Computed values

r2SCAN gives Cu2CdGeTe2S2 (C2) a volume per atom of 23.8 Å³ per atom.
derived from HSE06, and from the study of self-trapping (r2SCAN, with the carrier's self-interaction removed), with any spin-orbit correction gives Ca5Ta4O15 (P-3c1, #165) a theoretical band gap (including any spin-orbit correction) minus the self-trapped electron level depth of 4.02 eV.